Simulation summary

short-circuited capacitor of tetragonal P4mm PbZr0.5Ti0.5O3(001) with Ir-terminated IrAl(001) electrodes, 16 cation planes thick, ending in (Zr,Ti)O2 below and PbO above, ordered alloy, CsCl-type IrAl strained to fit the film, abrupt single-domain model, polarized away from the top interface, planes counted from the interface that the polarization points away from
functional: r²SCAN+rVV10
remark: not checked against measurements; the electrode is strained by up to 5.7%
LDOS at EF (cation plane 7): 6e-05 per eV per cation
LDOS at EF (cation plane 8): 3.8e-06 per eV per cation
LDOS at EF (cation plane 9): 1.9e-05 per eV per cation
LDOS at EF (cation plane 10): 2.9e-05 per eV per cation
LDOS at EF (cation plane 11): 0.00015 per eV per cation
LDOS at EF (cation plane 12): 0.00074 per eV per cation

otherwise clean AlN(10-10), reaction In(CH3)2* → InCH3* + CH3* (decomposition of an adsorbed fragment; the group's CH3 moves to a surface Al atom that is three or more bonds from its site, and its In atom bonds to a surface N atom that is two bonds from its site) at two bonded surface atoms (Al-H and N-In(CH3)2), 1.23 nm² cell
functional: r²SCAN+rVV10
remark: the saddle may be that of another motion
ZPE correction to Ea: -0.03 eV

isolated Rh impurity on an outermost-layer site of the (100) surface of ferromagnetic Ni
functional: r²SCAN+rVV10 on rescaled rev-vdW-DF2 geometries
remark: the same calculation in rev-vdW-DF2 missed its lab check on pure metals
Rh-for-Ni substitutional energy E_subst (reference states: pure solid Rh, pure ferromagnetic solid Ni): -0.07 eV
energy of segregation from the corresponding site 5.2 Å deep to this site (negative if favorable): -0.14 eV

HZO (Pc, #7), Au(Hf), spin state with total moment 0 μB for defect charge -1 and 1 μB for defect charge -2
functional: HSE06
remark: the host also self-traps holes; such barriers missed their lab check, and real ones can be far lower
classical hole-capture energy barrier from the crossing of the configuration-coordinate curves, initial charge -2: 0.77 eV
Marcus activation energy for hole capture by the defect in charge state -2: 0.54 eV

the reaction Ru(cymene)(chd)* → Ru(cyclo[CH2CHCHCHCHCH])(cymene)* + H* on Ru(0001) precovered with 7.5 O per nm², 1.59 nm² cell, chd: 1,3-cyclohexadiene, cymene: p-cymene
functional: harmonic transition-state theory on rev-vdW-DF2
remark: this method missed its lab check on clean surfaces' barriers; includes a transfer of charge that depends on the cell, and is probably overstated; may be too fast, as any rise to the separated fragments isn't counted
200 °C forward rate constant, log10(k/s⁻¹): 9.3
300 °C forward rate constant, log10(k/s⁻¹): 9.9
400 °C forward rate constant, log10(k/s⁻¹): 10.4

monoclinic zirconia, C(O)–F(O) pair, charge 0, spin 1/2, on the O site with 4 Zr at a mean 2.21 Å and the O site with 3 Zr at a mean 2.09 Å, about C1 symmetry, nucleus: Zr with 5 O at 2.09 to 2.17 Å, 1 F at 2.22 Å and 1 C at 2.24 Å, 2.24 Å from the atom with the most spin
functional: HSE06
remark: this charge is never the stable one; the isotropic part is numerically unsure by about 3 MHz; the isotropic part lacks core polarization
⁹¹Zr Fermi contact term A_iso: -56.6 MHz

solid Hf(C8H16NO)4 (C8H16NO has SMILES CC(C)N=C([O-])C(C)(C)C), molecular crystal, space group Cc, 2 formula units per primitive cell, hypothetical packing copied from the Zr analogue
functional: PBE0-D4//rev-vdW-DF2
remark: the same calculation in rev-vdW-DF2 missed its lab check on differences between like compounds
electronic sublimation energy (no vibrational corrections): 127.4 kJ/mol
latent heat of sublimation at 298 K: 123.9 kJ/mol
D4 dispersion contribution to the static sublimation energy: 157.3 kJ/mol

cubic Mg3CdTe4 (P-43m, #215), Si(i), ordered alloy
functional: HSE06
remark: the guest may have taken a host atom's site
shortest Si–Te separation, defect charge +4: 2.53 Å

amorphous 3:1:2 indium-gallium-zinc oxide, O atom (of a hydroxyl; neighbours Zn at 2.08 Å (which has 5 O), In at 2.16 Å (6 O); H at 0.976 Å; 0.98 Å from the defect) at interstitial H (charge +1; as a hydroxyl; nearest metals In at 2.4 Å, In at 2.4 Å, Ga at 2.4 Å, Zn at 2.6 Å and Zn at 3.2 Å)
functional: r²SCAN ΔSCF
remark: a learned potential made the glass; without the cell's charged background, about 0.2 eV higher per unit of positive charge
oxygen 1s core-level binding energy minus its mean value in the film without defects: 0.99 eV

a-InGaZnO4 (cooling rate 270 K/ps), O atom (neighbours Ga at 1.85 Å (which has 4 O), Ga at 2.01 Å (5 O), In at 2.08 Å (5 O)), quenched structure 8, no defects, broadening of 1 eV, energy axis shifted so the ZnO peak matches experiment
functional: LAK with a full core hole on r²SCAN geometries
remark: such values missed their lab check; a learned potential made the glass
E_onset (O K-edge, σ = 0.25 Mb): 532.15 eV
O K-edge XAS centroid (528–548 eV): 538.35 eV
oxygen K-edge absorption peak energy (1st of 2 peaks): 534.5 eV
photon energy of O K-edge absorption peak 2 of 2: 541.6 eV

tetragonal zirconium silicate (I41/amd, #141), Va(O), spin state with total moment 0 μB for defect charge +2 and 1 μB for defect charge +1
functional: HISS
remark: one charge is never the lowest (negative U)
mass-weighted displacement ΔQ between charge states +2 and +1: 6.52 amu^½ Å
maximum atomic displacement between charge states +2 and +1: 0.84 Å

substitutional tantalum on an niobium site in a-Ni60Nb40, unweighted average over sites
functional: RPBE on r²SCAN geometries
remark: not checked against measurements; a learned potential made the glass; only 2 sites gave a value; sites were chosen for an easy hop of the host's atom
energy gained on bringing a Nb vacancy from far away to a neighbouring site: 0.00 eV
migration barrier into a neighboring Nb vacancy: 0.95 eV

α-alumina, Y(Al)–Va(O) pair, net magnetization 0 μB (q = +2), 1 μB (q = +1), metastable geometry for q = +2
functional: r²SCAN
remark: such values missed their lab check
PL band width W(0 K) for electron capture by the +2 state: 0.72 eV
luminescence band width at 0 K for capture of a hole by the defect with charge +1: 0.72 eV

monoclinic hafnium oxide, Se(O), neutral defect at a three-coordinate O site, Se displaced from the site on relaxation, isotropic average
functional: r²SCAN + T-matrix and Boltzmann transport
remark: this method missed its lab check; the host's anharmonic force constants fit less well than usual
lattice thermal conductivity κL (300 K, 1e17 defects/cm³): 13.0 W/m·K
κph (T = 300 K, n_def = 1 × 10¹⁸ cm⁻³): 13.0 W/m·K
lattice thermal conductivity (LTC) with 1 × 10^19 defects/cm^3 at T = 300 K: 12.6 W/m·K
lattice thermal conductivity at 300 K for a defect concentration of 1 × 10²⁰ cm⁻³: 10.4 W/m·K
phonon thermal conductivity at 300 K and a defect density of 1 × 10²¹ cm⁻³: 5.49 W/m·K

amorphous In-Ga-Zn oxide (In:Ga:Zn = 5:1:3), O atom (bonded to 3 In and 1 Zn; 3.72 Å from the defect) at interstitial H (charge -1; as a hydroxyl; nearest metals Zn at 2.4 Å, Zn at 2.5 Å, In at 2.7 Å, In at 3.0 Å and Zn at 3.1 Å)
functional: r²SCAN
remark: not checked against measurements; a learned potential made the glass; it may ionize in a larger cell; metals trap two of the electrons, and in HSE06 such forms are almost never as stable as charge +1; without the cell's charged background, about 0.2 eV higher per unit of positive charge; with the core hole its sign may differ
ΔEB(O 1s, initial state) with respect to the pristine-film O average: -0.06 eV
initial-state oxygen 1s core-electron binding energy minus that of the same atom without the defect: -0.09 eV

the reaction Ni(acac)2(g) + 5 AlH(CH3)2(g) → NiAl3(s) + 2 Al(acac)(CH3)2(g) + 5/2 H2(g) + 6 CH3(g), acac: acetylacetonate
functional: ωB97M-V with measured sublimation enthalpies and rev-vdW-DF2's formation energy of the solid
remark: this method missed its lab check
ΔH(298 K) of reaction: 1.98 eV

cubic platinum dialuminide (Fm-3m, #225), rearranged defect that replaces one Al with C
functional: r²SCAN
ΔV_rel, 192-site supercell: -11.6 Å3
minimum interatomic distance between the defect atom and Al: 2.07 Å
Q_Bader(C), defect atom: -2.45 e

sellaite (magnesium fluoride), Ru(i)
functional: r²SCAN
remark: the spin is unsure; a lower state may be missing
number of unpaired electrons in the -2 charge state: 2
local magnetic moment on the Ru atom in charge state +4, within its PAW sphere: 1.63 μB
local magnetic moment on the Ru atom in charge state +3, within its PAW sphere: 0.89 μB
local magnetic moment on the Ru atom in charge state +1, within its PAW sphere: 0.89 μB
local magnetic moment on the Ru atom in charge state 0, within its PAW sphere: 1.71 μB
local magnetic moment on the Ru atom in charge state -1, within its PAW sphere: 0.97 μB

Co(0001) (clean surface), P atom (bonded to 3 H, and to 2 Co of the surface) of intact adsorbed PH3, coverage = 1.19/nm2
functional: r²SCAN+rVV10
remark: at best metastable, as a reacted form is lower
shortest P-H bond distance: 1.42 Å
d_max(P–H): 1.64 Å
shortest P–Co_surf bond distance: 2.17 Å
largest P(adsorbate)–Co(surface) bond distance: 2.20 Å
height relative to the topmost heavy atom of the surface before adsorption: 1.9 Å

α-gallium nitride, B(Ga)–Mn(Ga) pair, charge -1, spin 5/2, about C1 symmetry, nucleus: Mn with 4 N at 2.07 to 2.12 Å, part of the defect and with the most spin
functional: r²SCAN on HSE06 geometries
remark: transition-metal guests' couplings missed their lab check; the orbital term is left out, and may be large
⁵⁵Mn Fermi contact parameter: -71.7 MHz
uniaxial hyperfine parameter b of manganese-55 (defined by A∥ = a + 2b): -0.76 MHz

amorphous ternary oxide containing gallium and zinc in a mole ratio of 5 to 1, metal atom (of those within 4 Å) whose 1s level changes most at interstitial H (charge +1)
functional: LAK ΔSCF on r²SCAN geometries
remark: not checked against measurements; a learned potential made the glass; without the cell's charged background, about 0.2 eV higher per unit of positive charge; some sites include a lasting rearrangement of the glass
Ga 2p ⟨ΔEb⟩ over 22 Ga sites (zero at the mean Ga binding energy of the film without defects): 0.32 eV
Ga 2p BE shift vs. the defect-free film's Ga mean (lowest of 22 Ga sites): -0.25 eV
Ga 2p BE shift vs. the defect-free film's Ga mean (highest of 22 sites occupied by Ga): 0.70 eV
average Ga 2p binding energy shift of the 16 Ga atoms coordinated by 4 O, with respect to the Ga average in the defect-free film: 0.37 eV
average Ga 2p binding energy shift of the 5 Ga atoms coordinated by 5 O, with respect to the Ga average in the defect-free film: 0.19 eV
Zn 2p ⟨ΔEb⟩ over 11 Zn sites (zero at the mean Zn binding energy of the film without defects): 0.23 eV

orthorhombic titanium disilicide (Cmcm, #63), Al diffusion by exchange with a vacancy, on the Si site, paired with a V_Si, axes a < c < b, rich limits from the pure elements or spontaneous vacancy formation, competing phases ignored
functional: optB86b-vdW on r²SCAN geometries
remark: the same calculation in r2SCAN missed its lab check; diffusion in real samples may be far faster
Ea for diffusion, equilibrium cv, Ti-rich: 0.71 eV
Ea for diffusion, equilibrium cv, Si-rich: 1.56 eV

Zr adatom on free-standing monolayer 2H-MoTe2
functional: HSE06
remark: the same atoms are lower as another defect; such sites, shapes and spins missed their lab check
total magnetic moment (spin only) in charge state +2: 2 μB
distance from Zr to the nearest Te atom, charge state q = +2: 2.80 Å
vertical height of Zr above the outermost atomic layer of the monolayer, charge state +2: 1.79 Å
Bader (QTAIM) charge of the Zr atom, q = +2: 1.24 e
total magnetic moment (spin only) in charge state +1: 3 μB
distance from Zr to the nearest Te atom, charge state q = +1: 2.75 Å

cubic yttrium oxide, Ca(Y)–F(O) pair, charge +1, spin 1/2, on the Y site with 6 O at a mean 2.28 Å, about C1 symmetry, nucleus: Ca with 5 O at 2.28 to 2.48 Å and 1 F at 2.43 Å, part of the defect, 2.48 Å from the atom with the most spin
functional: PBEsol on HSE06 geometries
remark: the isotropic part lacks core polarization
isotropic ⁴³Ca hyperfine coupling a: 1.26 MHz
anisotropic ⁴³Ca hyperfine constant b (A∥ = a + 2b): -0.34 MHz

surface step SiH4* → SiH3* + H* on the Si-terminated (011) facet of MnP-structured RhSi (axis convention b < a < c) at 12.6 Si/nm² precoverage, 1.58 nm² of surface per periodic cell
functional: optB88-vdW//rev-vdW-DF2
remark: not checked against measurements; the search may have missed a lower arrangement of the layer
ΔrE for separately adsorbed species: -0.71 eV

4H-SiC (P63mc), Cl on C's site, 4H polytype, hexagonal (h) C site, neutral, 1 unpaired electron
functional: r²SCAN
on-site IFC of Cl (softest axis): 7.3 eV/Å²
intermediate principal on-site spring constant k_mid of chlorine: 11.1 eV/Å²
on-site force constant of Cl along the stiffest direction: 12.3 eV/Å²

reaction Hf(CH3)2Cp2(g) + SiCl4(g) + 9 H2(g) → HfSi(s) + 9/2 C2H4(g) + 3 CH4(g) + 4 HCl(g)
functional: rev-vdW-DF2
remark: this method missed its lab check, putting depositions too far uphill
reaction energy (electronic): 0.98 eV
Gibbs free energy of reaction at 200 °C and 1 bar partial pressure of each gas: 0.69 eV
Gibbs free energy of reaction at 300 °C and 1 bar partial pressure of each gas: 0.42 eV
Gibbs free energy of reaction at 400 °C and 1 bar partial pressure of each gas: 0.19 eV

SiH3F adsorbed on Si-terminated ZrSi2(021) (axes c < a < b)
functional: detailed balance with unit sticking on rev-vdW-DF2
remark: this method missed its lab check on binding energies
log10 of the desorption rate constant in s⁻¹ at 200 °C: 11.0
log10 of the desorption rate constant in s⁻¹ at 300 °C: 11.7
log10 of the desorption rate constant in s⁻¹ at 400 °C: 12.2

amorphous 2:3:1 indium-gallium-zinc oxide, Zn atom (bonded to 4 O at 1.96 to 2.12 Å), pristine, quenched model 7
functional: r²SCAN with semicore states
remark: such values missed their lab check; a learned potential made the glass; the sign means little, as η is near 1
nuclear quadrupole coupling constant C_Q of ⁶⁷Zn: 27.2 MHz

amorphous Si2N2O with one added Ni atom, mean of per-cell minimum-energy sites
functional: HSE06 on r²SCAN geometries
remark: not checked against measurements; a learned potential made the glass; the guest binds to a flaw of the glass in some cells; this method may prefer other sites
(-/0) thermodynamic transition level above the valence band edge: 3.03 eV

gas-phase oxidative addition IrCp + H2O → IrHCp(OH)
functional: PBE0-D3(BJ)//ωB97X-D3(BJ)
remark: the same calculation in ωB97M-V missed its lab check on activation energies; strong spin-orbit coupling is left out
enthalpy barrier at 298 K with respect to the free reactants on the triplet potential energy surface: -42.6 kJ/mol

c-boron nitride, Co(B), charge 0, spin 1, about Cs symmetry, nucleus: B with 4 N at 1.51 to 1.57 Å, 2.63 Å from the atom with the most spin
functional: r²SCAN on HSE06 geometries
¹¹B quadrupolar coupling constant CQ: 0.25 MHz
spin density integrated over the atom's Voronoi cell: 0.008 electrons